DFT results

Compound & Space group & System & Functional & Remark & Result \\
\hline
tetragonal Pt$_{3}$Au & #123 & (110) surface plane, 5.9 Å thin film & EAM (force field) & - & γ$_{surf}$ 1.22 J/m^2 \\
PdTe2 & P-3m1 & - & MS1 & - & electronic density of states near the Fermi level (within about 0.4 eV) 0.467 states/eV per atom \\
KIrF$_{6}$ & - & film, in (11$\bar{2}$0) orientation,, about 8 Å thick, orientation given in the ordered crystal's axes, with chlorine in place of the outermost fluorine & GGA-PBEsol & doubtful & magnetization M 0.25 μB per atom \\
orthorhombic RbCuO$_{2}$ & #63 & (100) surface plane, 4.9 Å thin film & HISS & doubtful: it includes the strain energy of another functional's geometry & γ$_{surf}$ 0.17 J/m^2 \\
hexagonal MgLaCu$_{2}$ & #194 & (10$\bar{1}$0) surface plane, 4.0 Å thin film & r2SCAN meta-GGA & - & work function φ 2.86 eV \\
tetragonal CaPt$_{2}$GaSi & #129 & (100) surface plane, 8.3 Å thin film & GGA-PBEsol & - & electronic density of states near the Fermi level (within about 0.2 eV) 0.508 states/eV per atom \\
monoclinic ordered CdS$_{0.6}$Te$_{0.4}$ & #8 & P at the S position (PS) (site 2 of 3), 1 out of 9 & WC & doubtful & net spin magnetisation per cell 0.168 μB; max. atomic spin moment m$_{s}$ 0.022 μB \\
PdNiGeSi & Pmn21 & (100) surface, 8.3 Å film & GGA-PBEsol & - & electronic density of states near the Fermi level (within about 0.2 eV) 0.433 states/eV per atom \\
Zr2PdS4 & I41/amd & neutral Zr-on-Pd antisite, 28-atom cell, from the pure elements & HSE06 hybrid DFT & doubtful: it includes the strain energy of another functional's geometry & formation enthalpy -0.47 eV \\
hexagonal LaAuAs & #194 & Si at the As position (SiAs), 1 out of 8 & HSE06 hybrid DFT & - & electronic density of states near the Fermi level (within about 0.4 eV) 0.518 states/eV per atom \\
orthorhombic Hf$_{6}$Fe$_{5}$Ni & #71 & (001) surface plane, 19.8 Å thin film & GGA-PBEsol & - & electronic density of states near the Fermi level (within about 0.2 eV) 0.767 states/eV per atom \\
monoclinic CsKAgSb & #11 & neutral Sb self-interstitial (Sb$_{\mathrm{i}}$), 32-atom supercell, elemental reference states & r2SCAN meta-GGA & - & formation enthalpy 1.10 eV \\
orthorhombic perovskite LaMnO$_{3}$ & - & neutral Mn antisite on the La site (MnLa), 40-atom supercell, elemental reference states & WC & doubtful: it includes the strain energy of another functional's geometry & formation enthalpy 6.09 eV \\
Mg2Pd5P2 & P4/mmm & Au substituting for Pd (14-fold site), 1 in 20 & optB88-vdW & - & electronic density of states near the Fermi level (within about 0.4 eV) 0.233 states/eV per atom \\
beta-GaSe & P63/mmc & Ru substituting for Ga, 1 in 16 & rVV10 & - & net spin magnetisation per cell 1 μB; max. atomic spin moment m$_{s}$ 0.572 μB \\
monoclinic CrTi$_{2}$NbN$_{4}$ & #10 & Mo at the Nb position (MoNb), 1 out of 4 & HSE06 hybrid DFT & - & electronic density of states near the Fermi level (within about 0.4 eV) 0.214 states/eV per atom; degree of spin polarisation around E$_{F}$ -42.26 %; net spin magnetisation per cell 10.92 μB; max. atomic spin moment m$_{s}$ 2.433 μB \\
trigonal ordered Hf$_{1.5}$Zr$_{0.5}$BiAs & #156 & (11$\bar{2}$0) surface plane, 5.9 Å thin film & GGA-PBEsol & - & γ$_{surf}$ 1.50 J/m^2 \\
hexagonal Mn$_{5}$Co & #189 & (10$\bar{1}$0) surface plane, 11.1 Å thin film & PBEsol+DMFT & - & highest long-lived on-site d-electron moment in the paramagnetic (PM) phase 3.474 μB; max. d-shell μ$_{inst}$ 3.642 μB \\
orthorhombic HfTe$_{5}$ & #63 & Sn at the Hf position (SnHf), 1 out of 6 & DFT-LDA & doubtful: it includes the strain energy of another functional's geometry & substitution energy E$_{sub}$ 3.49 eV \\
monoclinic Hf$_{2}$ZrS$_{4}$Se$_{2}$ & #8 & two-dimensional crystal, 2 monolayers & r2SCAN+D3(BJ) & doubtful & conduction band minimum below the vacuum level 5.10 eV \\
ZrTiS4 & - & sheet & TASK & - & conduction band minimum below the vacuum level 5.51 eV \\
orthorhombic ordered Sn$_{1.5}$Si$_{1.5}$N$_{4}$ & #44 & - & HSE06 hybrid DFT & - & crystal density 6.194 g/cm³; mean NN distance 1.893 Å; lattice constant a 5.912 Å; b-axis length 5.995 Å; lattice parameter c 8.357 Å; mean bond length at the Si site for 4-fold coordination 1.887 Å \\
As2 Ba1 Cr1 Cu1 & I-4m2, No. 119 & neutral Cr vacancy defect (VCr), 25-atom supercell, referenced to the pure elements & PET-OMat-S (machine-learned potential) & - & formation enthalpy 0.35 eV \\
RuPt & R-3m & Ag substituting for Ru, 1 in 16 & BEEF-vdW & - & electronic density of states near the Fermi level (within about 0.4 eV) 1.268 states/eV per atom \\